| Formula | Case | Method | Remark | min. O-Hf bond distance [Å] | max. O-Hf bond distance [Å] | Surface–adsorbate O–Zr bond length [Å] |
|---|---|---|---|---|---|---|
| hydroxylated monoclinic HfO₂ (001) facet with 7.6 μ-OH groups per nm² | surface O atom (bonded to 2 Hf, and to Zr of the adsorbate; 0.1 Å below the adsorbate-free surface's top heavy atom) beside reacted Zr(NMe2)4 (turned into C8H26N4Zr (with H2 from the slab, on O)), 0.95 nm⁻² coverage | r2SCAN+rVV10 | other products may be lower | 2.05 | 2.14 | 2.10 |